[DFT-r2SCAN] Sc4Zn3Ga in Im-3m: mass per unit volume = 5.00 g/cm^3, formation energy ΔE_cp relative to the most competing phases = 0 meV per atom, E_coh = 3.40 eV/atom, DOS at the Fermi level = 0.75 per eV per atom
[DFT-r2SCAN] NiCu7 in R-3m: mass per unit volume = 9.27 g/cm^3, formation energy ΔE_cp relative to the most competing phases = 9 meV per atom, E_coh = 3.97 eV/atom, DOS at the Fermi level = 0.36 per eV per atom
[DFT-r2SCAN] Fe(SCN)2 (ferrous thiocyanate) in C2/m: mass per unit volume = 2.35 g/cm^3, formation energy ΔE_cp relative to the most competing phases = 337 meV per atom, E_coh = 4.94 eV/atom
[r2SCAN+U+rVV10] delafossite copper(I) ferrite in R-3m: mass per unit volume = 5.54 g/cm^3, formation energy ΔE_cp relative to the most competing phases = 10 meV per atom; vs observed: density = 5.52 g/cm³ (delafossite, synthetic)
[r2SCAN+rVV10] HfSiO4 (hafnium orthosilicate) in I41/amd: mass per unit volume = 7.01 g/cm^3, formation energy ΔE_cp relative to the most competing phases = -52 meV per atom, E_coh = 7.33 eV/atom; vs observed: density = 6.976 g/cm³ (hafnon, X-ray)
[r2SCAN+rVV10] Al8BC5 in Cm: mass per unit volume = 2.88 g/cm^3, formation energy ΔE_cp relative to the most competing phases = 144 meV per atom, E_coh = 5.42 eV/atom, DOS at the Fermi level = 0.09 per eV per atom
[DFT-r2SCAN] ZrTiC2 in R-3m: mass per unit volume = 5.83 g/cm^3, formation energy ΔE_cp relative to the most competing phases = 64 meV per atom, E_coh = 7.33 eV/atom, DOS at the Fermi level = 0.13 per eV per atom
[DFT-r2SCAN] B20 PdGa, spin-unpolarized: mass per unit volume = 9.91 g/cm^3, E_coh = 4.13 eV/atom, DOS at the Fermi level = 0.264 per eV per atom
[DFT-r2SCAN] Li4OsO5 in I4/m: mass per unit volume = 5.78 g/cm^3, formation energy ΔE_cp relative to the most competing phases = 17 meV per atom, E_coh = 4.68 eV/atom
[DFT-r2SCAN] Ca2Al3Ge in R-3m: mass per unit volume = 3.14 g/cm^3, formation energy ΔE_cp relative to the most competing phases = 54 meV per atom, E_coh = 3.55 eV/atom, DOS at the Fermi level = 0.38 per eV per atom
[r2SCAN+rVV10] Nb6MoRu in R-3m: mass per unit volume = 9.29 g/cm^3, formation energy ΔE_cp relative to the most competing phases = 17 meV per atom, E_coh = 6.78 eV/atom, DOS at the Fermi level = 0.74 per eV per atom
[r2SCAN+rVV10] Sr3Zn2Bi4 in C2/m: mass per unit volume = 7.26 g/cm^3, formation energy ΔE_cp relative to the most competing phases = 25 meV per atom, E_coh = 2.86 eV/atom, DOS at the Fermi level = 0.17 per eV per atom
[DFT-r2SCAN] MnTi2S6 in C2/m: mass per unit volume = 3.10 g/cm^3, formation energy ΔE_cp relative to the most competing phases = 22 meV per atom, E_coh = 4.61 eV/atom
[r2SCAN+rVV10] Ag2HgSnTe4 in I-4: mass per unit volume = 6.50 g/cm^3, formation energy ΔE_cp relative to the most competing phases = 14 meV per atom, E_coh = 2.69 eV/atom
[DFT-r2SCAN] NbGe2 in P6222: mass per unit volume = 8.15 g/cm^3, formation energy ΔE_cp relative to the most competing phases = -33 meV per atom, E_coh = 5.06 eV/atom, DOS at the Fermi level = 0.47 per eV per atom; vs observed: density = 8.2 g/cm³ (CrSi2 type, x-ray density)
[r2SCAN+rVV10] AgAlSiTe4 in I-4: mass per unit volume = 5.26 g/cm^3, formation energy ΔE_cp relative to the most competing phases = -7 meV per atom, E_coh = 3.38 eV/atom
[DFT-r2SCAN] ZrSiSe (zirconium silicon selenide) in P4/nmm: mass per unit volume = 5.84 g/cm^3, formation energy ΔE_cp relative to the most competing phases = -87 meV per atom, E_coh = 5.50 eV/atom, DOS at the Fermi level = 0.08 per eV per atom; vs observed: density = 5.98 g/cm³ (tetragonal, X-ray density)
[r2SCAN+rVV10] Ac5Sb4Te in Immm: mass per unit volume = 7.55 g/cm^3, formation energy ΔE_cp relative to the most competing phases = 2 meV per atom, E_coh = 4.88 eV/atom, DOS at the Fermi level = 0.26 per eV per atom
[DFT-r2SCAN] PbSnSe2 in R-3m: mass per unit volume = 7.07 g/cm^3, formation energy ΔE_cp relative to the most competing phases = 29 meV per atom, E_coh = 3.32 eV/atom
[DFT-r2SCAN] BaSe3 in P-421m: mass per unit volume = 5.36 g/cm^3, formation energy ΔE_cp relative to the most competing phases = -20 meV per atom, E_coh = 3.65 eV/atom; vs observed: density = 5.52 g/cm³ (BaS3 type, X-ray powder diffraction)
[r2SCAN+rVV10] ZnInAlS4 in I-4: mass per unit volume = 3.57 g/cm^3, formation energy ΔE_cp relative to the most competing phases = 22 meV per atom, E_coh = 3.91 eV/atom
[DFT-r2SCAN] In2TeS4 in I4/m: mass per unit volume = 4.31 g/cm^3, formation energy ΔE_cp relative to the most competing phases = 43 meV per atom
[DFT-r2SCAN] PtGaGe in F-43m: mass per unit volume = 10.55 g/cm^3, formation energy ΔE_cp relative to the most competing phases = -1 meV per atom, E_coh = 4.62 eV/atom, DOS at the Fermi level = 0.31 per eV per atom
[r2SCAN+rVV10] RuTeSe in P213: mass per unit volume = 8.61 g/cm^3, formation energy ΔE_cp relative to the most competing phases = 12 meV per atom, E_coh = 4.44 eV/atom
[DFT-r2SCAN] TmCo2Ge2 in I4/mmm: mass per unit volume = 9.38 g/cm^3, formation energy ΔE_cp relative to the most competing phases = -55 meV per atom, DOS at the Fermi level = 0.34 per eV per atom
[DFT-r2SCAN] ordered PbZr0.75Ti0.25O3 in P1: mass per unit volume = 7.94 g/cm^3, formation energy ΔE_cp relative to the most competing phases = 33 meV per atom, E_coh = 6.00 eV/atom
[DFT-r2SCAN] YGG (YGG): mass per unit volume = 5.79 g/cm^3, formation energy ΔE_cp relative to the most competing phases = -49 meV per atom, E_coh = 5.85 eV/atom; vs observed: density = 5.799 g/cm³ (garnet)
[DFT-r2SCAN] rutile NbO2 in P42/mnm: mass per unit volume = 5.87 g/cm^3, formation energy ΔE_cp relative to the most competing phases = 51 meV per atom, E_coh = 6.78 eV/atom, DOS at the Fermi level = 0.48 per eV per atom; vs observed: density = 5.9 g/cm³ (rutile type); NbO2 (tetragonal, I41/a): cohesive energy = 6.9272 eV per atom (0 K)
[DFT-r2SCAN] SrZn2O3 in Immm: mass per unit volume = 5.99 g/cm^3, formation energy ΔE_cp relative to the most competing phases = 33 meV per atom, E_coh = 4.27 eV/atom
[DFT-r2SCAN] rocksalt-derived Mg2NbN3 in C2/m: mass per unit volume = 4.88 g/cm^3, formation energy ΔE_cp relative to the most competing phases = 17 meV per atom, E_coh = 5.26 eV/atom
[DFT-r2SCAN] SmCo3B2 in P6/mmm: mass per unit volume = 8.76 g/cm^3, formation energy ΔE_cp relative to the most competing phases = 55 meV per atom, DOS at the Fermi level = 0.34 per eV per atom
[DFT-r2SCAN] Ta4Tc in I4/m: mass per unit volume = 15.88 g/cm^3, formation energy ΔE_cp relative to the most competing phases = 17 meV per atom, E_coh = 7.87 eV/atom, DOS at the Fermi level = 0.76 per eV per atom